HSE06 hybrid DFT predicts that an O vacancy defect neighboring an O vacancy defect in θ-Al2O3 [#12] (charge +1, spin 1/2, on the O site with 3 Al at a mean 1.83 Å and the O site with 3 Al at a mean 1.79 Å, about C1 symmetry, nucleus: O with 3 Al at 1.76 to 1.84 Å, 3.47 Å from the atom with the most spin) (remark: this charge is never the stable one) has a p contribution to the site's PAW-sphere spin magnetisation of 0.011 electrons.
HSE06 hybrid DFT predicts that a Si-on-Hf antisite neighboring Al replacing Si in zircon-type HfSiO4 (charge 0, spin 1/2, about C1 symmetry, nucleus: O with 1 Si at 1.64 Å and 1 Hf at 2.12 Å, 2.18 Å from the atom with the most spin) (remark: a lower, rearranged state exists) has a p contribution to the site's PAW-sphere spin magnetisation of 0.372 electrons.
HSE06 hybrid DFT gives N replacing O neighboring N replacing O in InGaZnO4 [#10] (Ga and Zn ordered in rows, charge +2, spin 1, on the O site with 2 Ga and 2 Zn at a mean 1.99 Å and the O site with 3 In and 1 Zn at a mean 2.12 Å, about C1 symmetry, nucleus: O with 2 Ga at 1.85 to 2.13 Å and 2 Zn at 2.03 to 2.04 Å, 4.04 Å from the atom with the most spin) (remark: the ground state is unsure) a p contribution to the site's PAW-sphere spin magnetisation of 0.009 electrons.
HSE06 hybrid DFT gives Hf replacing Si neighboring C replacing Si in β-Si3N4 (charge +1, spin 1/2, about C1 symmetry, nucleus: N with 2 Si at 1.73 Å, with the most spin) a p contribution to the site's PAW-sphere spin magnetisation of 0.497 electrons.
HSE06 hybrid DFT predicts that Au replacing Hf in HfZrO4 [#7] (polar orthorhombic phase, Hf and Zr in alternate (001) planes, charge 0, spin 1/2, about C1 symmetry, nucleus: O with 1 Au at 2.05 Å, 1 Hf at 2.19 Å and 2 Zr at 2.20 to 2.32 Å, 2.56 Å from the atom with the most spin) has a p contribution to the site's PAW-sphere spin magnetisation of 0.029 electrons.
HSE06 hybrid DFT gives Ga on In's site next to N on O's site in bixbyite In2O3 [Ia-3] (charge 0, spin 1/2, on the In site with 6 O at a mean 2.19 Å, about C1 symmetry, nucleus: O with 4 In at 2.15 to 2.22 Å, 2.88 Å from the atom with the most spin) a p contribution to the site's PAW-sphere spin magnetisation of 0.025 electrons.
HSE06 hybrid DFT gives an O vacancy defect neighboring Al replacing Zr in monoclinic ZrO2 (charge +2, spin 1/2, on the O site with 3 Zr at a mean 2.09 Å, about C1 symmetry, nucleus: O with 1 Al at 1.85 Å and 2 Zr at 2.09 to 2.20 Å, 2.38 Å from the atom with the most spin) a p contribution to the site's PAW-sphere spin magnetisation of 0.101 electrons.
HSE06 hybrid DFT predicts that Si on Hf's site next to Ta on Hf's site in monoclinic HfO2 [P21/c] (charge 0, spin 1/2, about C1 symmetry, nucleus: O with 1 Si at 1.67 Å and 2 Hf at 2.11 to 2.17 Å, 1.67 Å from the atom with the most spin) has a p contribution to the site's PAW-sphere spin magnetisation of 0.041 electrons.
HSE06 hybrid DFT gives a F interstitial neighboring In replacing Ga in GaN (charge 0, spin 1/2, about C1 symmetry, nucleus: N with 3 Ga at 1.90 to 1.99 Å and 1 F at 2.19 Å, with the most spin) (remark: this charge is never the stable one) a p contribution to the site's PAW-sphere spin magnetisation of 0.556 electrons.
HSE06 hybrid DFT predicts that Li replacing Al neighboring Li replacing Al in AlN (charge -1, spin 1/2, about C1 symmetry, nucleus: N with 4 Al at 1.88 to 1.90 Å, 3.48 Å from the atom with the most spin) (remark: the ground state is unsure) has a p contribution to the site's PAW-sphere spin magnetisation of 0.016 electrons.
HSE06 hybrid DFT gives Zn replacing Ge in rutile GeO2 (charge +1, spin 3/2, about C2h symmetry, nucleus: O with 3 Ge at 1.89 to 1.90 Å, 2.62 Å from the atom with the most spin, mean of 4 alike) a p contribution to the site's PAW-sphere spin magnetisation of 0.030 electrons.
HSE06 hybrid DFT gives Sn replacing Si neighboring Hf replacing Si in alpha-quartz SiO2 [#154] (charge +1, spin 1/2, about C1 symmetry, nucleus: O with 1 Si at 1.61 Å and 1 Hf at 1.89 Å, 2.54 Å from the atom with the most spin) a p contribution to the site's PAW-sphere spin magnetisation of 0.035 electrons.
HSE06 hybrid DFT predicts that Sc replacing Ti neighboring Na replacing Sr in antiferrodistortive SrTiO3 (charge -1, spin 1/2, about C1 symmetry, nucleus: O with 2 Ti at 1.90 to 2.08 Å and 2 Sr at 2.64 to 2.67 Å, 2.6 Å from the atom with the most spin) (remark: this charge is never the stable one; some of the distortion may be the host's own) has a p contribution to the site's PAW-sphere spin magnetisation of 0.099 electrons.
HSE06 hybrid DFT predicts that N replacing O neighboring Li replacing Mg in MgO (charge 0, spin 1, about C2v symmetry, nucleus: N with 5 Mg at 2.19 to 2.25 Å and 1 Li at 2.28 Å, part of the defect and with the most spin) has a p contribution to the site's PAW-sphere spin magnetisation of 1.057 electrons.
HSE06 hybrid DFT gives a Zr vacancy defect neighboring F replacing O in zircon (ZrSiO4) (charge 0, spin 1/2, about C1 symmetry, nucleus: O with 1 Si at 1.69 Å and 1 Zr at 2.41 Å, with the most spin) (remark: this charge is never the stable one) a p contribution to the site's PAW-sphere spin magnetisation of 0.704 electrons.
HSE06 hybrid DFT gives Zn replacing Sn neighboring Al replacing Sn in tetragonal rutile SnO2 (charge -2, spin 1/2, about Cs symmetry, nucleus: O with 1 Al at 1.96 Å and 2 Sn at 2.05 to 2.06 Å, 2.69 Å from the atom with the most spin, mean of 2 alike) a p contribution to the site's PAW-sphere spin magnetisation of 0.018 electrons.
HSE06 hybrid DFT gives the O self-interstitial neighboring the O self-interstitial in bixbyite Y2O3 (charge -1, spin 1/2, about C1 symmetry, nucleus: O with 4 Y at 2.22 to 2.29 Å, 2.78 Å from the atom with the most spin) (remark: this charge is never the stable one) a p contribution to the site's PAW-sphere spin magnetisation of 0.024 electrons.
HSE06 hybrid DFT predicts that Bi replacing Si in sinoite (Si2N2O) (charge 0, spin 1/2, about C1 symmetry, nucleus: N with 2 Si at 1.69 to 1.70 Å and 1 Bi at 2.12 Å, 3.46 Å from the atom with the most spin) has a p contribution to the site's PAW-sphere spin magnetisation of 0.047 electrons.
HSE06 hybrid DFT gives Ni replacing Ti in rutile (TiO2) (charge +1, spin 1/2, about C1 symmetry, nucleus: O with 1 Ni at 1.85 Å and 2 Ti at 1.93 to 2.00 Å, 3.71 Å from the atom with the most spin) (remark: this charge is never the stable one; the ground state is unsure) a p contribution to the site's PAW-sphere spin magnetisation of -0.011 electrons.
HSE06 hybrid DFT gives Be on a lattice site neighboring Al on a lattice site in cubic diamond (C) (charge +1, spin 1, about C3v symmetry, nucleus: Be with 6 C at 1.66 to 1.85 Å and 1 Al at 1.94 Å, part of the defect, 3.46 Å from the atom with the most spin) a p contribution to the site's PAW-sphere spin magnetisation of 0.015 electrons.
HSE06 hybrid DFT predicts that Be replacing Ga in monoclinic Ga2O3 (charge 0, spin 1/2, on the Ga site with 4 O at a mean 1.84 Å, about Cs symmetry, nucleus: Be with 3 O at 1.60 to 1.65 Å, part of the defect, 1.98 Å from the atom with the most spin) has a p contribution to the site's PAW-sphere spin magnetisation of -0.004 electrons.
HSE06 hybrid DFT predicts that Ni replacing B in c-BN (charge +1, spin 1, about Cs symmetry, nucleus: N with 4 B at 1.55 to 1.57 Å, 3.97 Å from the atom with the most spin, mean of 2 alike) has a p contribution to the site's PAW-sphere spin magnetisation of 0.015 electrons.